Simulation summary

Calculations on Sn4Te2SeS (space group P2/m) with r²SCAN+rVV10 yield an interband ε2 (3 eV) of 18 and an interband ε2 (5 eV) of 3.7. Calculations on MgAu3 (space group I4/mmm) with r²SCAN yield an interband ε2 (0.5 eV) of 105, an interband ε2 (0.75 eV) of 103, an interband ε2 (1 eV) of 35, an interband ε2 (1.25 eV) of 16, an interband ε2 (1.5 eV) of 11 and an interband ε2 (2 eV) of 7.9. With r²SCAN, we obtain for MnCrNbTa (space group F-43m) an interband ε2 (3 eV) of 28 and an interband ε2 (5 eV) of 18. Calculations on Mo₈WTa₂ (space group C2/m) with r²SCAN yield an interband ε2 (0.5 eV) of 50, an interband ε2 (0.75 eV) of 30, an interband ε2 (1 eV) of 32, an interband ε2 (1.25 eV) of 33, an interband ε2 (1.5 eV) of 31 and an interband ε2 (2 eV) of 28. With r²SCAN, we obtain for Ir₃HfB₄ (space group P6₃/m) an interband ε2 (0.5 eV) of 19, an interband ε2 (0.75 eV) of 25, an interband ε2 (1 eV) of 18, an interband ε2 (1.25 eV) of 18, an interband ε2 (1.5 eV) of 16 and an interband ε2 (2 eV) of 19. With r²SCAN, we obtain for Au₅Mg₆Ge (space group Cmmm) an interband ε2 (0.5 eV) of 138, an interband ε2 (0.75 eV) of 83, an interband ε2 (1 eV) of 52, an interband ε2 (1.25 eV) of 40, an interband ε2 (1.5 eV) of 27 and an interband ε2 (2 eV) of 12. With r²SCAN, we obtain for Au₄AgBa₂Ge₃ (space group P-4m2) an interband ε2 (0.5 eV) of 70, an interband ε2 (0.75 eV) of 38, an interband ε2 (1 eV) of 21, an interband ε2 (1.25 eV) of 14, an interband ε2 (1.5 eV) of 16 and an interband ε2 (2 eV) of 20. Calculations on Zn₉Au₄Ca (space group I4/mcm) with r²SCAN yield an interband ε2 (3 eV) of 11 and an interband ε2 (5 eV) of 4.4. With r²SCAN, we obtain for Ga₂Yb (space group P6₃/mmc) an interband ε2 (0.5 eV) of 36, an interband ε2 (0.75 eV) of 34, an interband ε2 (1 eV) of 33, an interband ε2 (1.25 eV) of 23, an interband ε2 (1.5 eV) of 15 and an interband ε2 (2 eV) of 47. Calculations on SnHfScC (space group P-3m1) with r²SCAN yield an interband ε2 (0.5 eV) of 28, an interband ε2 (0.75 eV) of 23, an interband ε2 (1 eV) of 21, an interband ε2 (1.25 eV) of 20, an interband ε2 (1.5 eV) of 19 and an interband ε2 (2 eV) of 17. With r²SCAN, we obtain for Pd2CuGa8 (space group C2/m) an interband ε2 (0.5 eV) of 83, an interband ε2 (0.75 eV) of 67, an interband ε2 (1 eV) of 54, an interband ε2 (1.25 eV) of 44, an interband ε2 (1.5 eV) of 37 and an interband ε2 (2 eV) of 31. With r²SCAN, we obtain for ZnAu₄Cu₅ (space group C2/m) an interband ε2 (3 eV) of 7.9 and an interband ε2 (5 eV) of 4.8. Calculations on Sc6Pt5Ga (space group P2/m) with r²SCAN yield an interband ε2 (0.5 eV) of 69, an interband ε2 (0.75 eV) of 41, an interband ε2 (1 eV) of 28, an interband ε2 (1.25 eV) of 15, an interband ε2 (1.5 eV) of 11 and an interband ε2 (2 eV) of 7.6. Calculations on Y₈CTe₄S₃ (space group R-3m) with r²SCAN yield an interband ε2 (3 eV) of 5.4 and an interband ε2 (5 eV) of 7.7. With r²SCAN, we obtain for Ga₂AgMg₅ (space group Pbam) an interband ε2 (3 eV) of 7.8 and an interband ε2 (5 eV) of 1.6. Calculations on Cu₃Ca₅ (space group P4/mmm) with r²SCAN yield an interband ε2 (3 eV) of 3.8 and an interband ε2 (5 eV) of 3.6.